At the r2SCAN level, Mg4Pd3 in R-3 shows a real dielectric function ε1(633 nm) of -11 and an ε2 at 633 nm of 4.7.
According to r2SCAN, LaRu4Ge6 in I-42m has a real dielectric function ε1(633 nm) of 16 and an ε2 at 633 nm of 14.
According to r2SCAN, YCoP in I41md has a real dielectric function ε1(633 nm) of -6.2 and an ε2 at 633 nm of 14.
At the r2SCAN level, Ti8Au2C3N3 in P-3m1 shows a real dielectric function ε1(633 nm) of -0.88 and an ε2 at 633 nm of 18.
At the r2SCAN+rVV10 level, RhAuBi4 in C2/c shows a real dielectric function ε1(633 nm) of 0.57 and an ε2 at 633 nm of 27.
According to r2SCAN, ThAsSe in P4/nmm has a real dielectric function ε1(633 nm) of 5.0 and an ε2 at 633 nm of 4.0.
At the r2SCAN+rVV10 level, Na2Ag2HfTe4 in C2/m shows a real dielectric function ε1(633 nm) of 12 and an ε2 at 633 nm of 9.8.
At the r2SCAN level, NbW5 in Cmmm shows a real dielectric function ε1(633 nm) of -2.5 and an ε2 at 633 nm of 25.
At the r2SCAN+rVV10 level, La2MgNiBi in P4/mmm shows a real dielectric function ε1(633 nm) of 7.1 and an ε2 at 633 nm of 20.
According to r2SCAN+rVV10, Ba2AuBi5 in I4mm has a real dielectric function ε1(633 nm) of -10 and an ε2 at 633 nm of 14.
According to r2SCAN, Sc2NiGa in Fm-3m has a real dielectric function ε1(633 nm) of 6.7 and an ε2 at 633 nm of 11.
According to r2SCAN+rVV10, CaLa6Se8 in Fm-3m has a real dielectric function ε1(633 nm) of 2.5 and an ε2 at 633 nm of 1.7.
According to r2SCAN, VMoB4 in Immm has a real dielectric function ε1(633 nm) of -18 and an ε2 at 633 nm of 18.
According to r2SCAN, Ba2Pd12Si7 in P-6 has a real dielectric function ε1(633 nm) of -6.6 and an ε2 at 633 nm of 17.
At the r2SCAN level, TaV2Sn in P4/mmm shows a real dielectric function ε1(633 nm) of 7.3 and an ε2 at 633 nm of 29.
According to r2SCAN, ZrPd3 in P63/mmc has a real dielectric function ε1(633 nm) of 24 and an ε2 at 633 nm of 21.
At the r2SCAN level, Ca3Cu2Ge3 in Cmcm shows a real dielectric function ε1(633 nm) of 9.0 and an ε2 at 633 nm of 19.
According to r2SCAN, La2Pt3Ga6 in P-62m has a real dielectric function ε1(633 nm) of -7.8 and an ε2 at 633 nm of 12.
At the r2SCAN level, Ba2Pd3AgGa4 in P-4m2 shows a real dielectric function ε1(633 nm) of -12 and an ε2 at 633 nm of 15.
According to r2SCAN, Sr3Ca2Pd2 in C2/m has a real dielectric function ε1(633 nm) of -7.6 and an ε2 at 633 nm of 7.2.
According to r2SCAN+rVV10, Sr2Ag4Sb3As in P-4m2 has a real dielectric function ε1(633 nm) of 9.2 and an ε2 at 633 nm of 6.2.
According to r2SCAN, ScRu2Si in P4/mmm has a real dielectric function ε1(633 nm) of 8.8 and an ε2 at 633 nm of 12.
According to r2SCAN, TiV2C3 in C2/m has a real dielectric function ε1(633 nm) of 11 and an ε2 at 633 nm of 17.
At the r2SCAN+rVV10 level, NaAgCl5 in C2/c shows a real dielectric function ε1(633 nm) of 3.8 and an ε2 at 633 nm of 2.2.
At the r2SCAN level, Mg5Pd2Au in Pbam shows a real dielectric function ε1(633 nm) of -16 and an ε2 at 633 nm of 11.
According to r2SCAN, HfZr3Sn2C2 in P3m1 has a real dielectric function ε1(633 nm) of 3.9 and an ε2 at 633 nm of 16.
At the r2SCAN level, Er3Ni6Ga2 in Im-3m shows a real dielectric function ε1(633 nm) of -15 and an ε2 at 633 nm of 29.
At the r2SCAN level, MgZrIr2 in P4/mmm shows a real dielectric function ε1(633 nm) of -0.61 and an ε2 at 633 nm of 27.
According to r2SCAN, Y2Ir3AuGe4 in P-4m2 has a real dielectric function ε1(633 nm) of -4.6 and an ε2 at 633 nm of 10.
According to r2SCAN, Ca3Mg9Rh2 in Immm has a real dielectric function ε1(633 nm) of -11 and an ε2 at 633 nm of 9.8.
According to r2SCAN, NaPd2PtSi2 in Imm2 has a real dielectric function ε1(633 nm) of -4.3 and an ε2 at 633 nm of 16.
At the r2SCAN level, SrPt5Si3 in Cmcm shows a real dielectric function ε1(633 nm) of 1.2 and an ε2 at 633 nm of 19.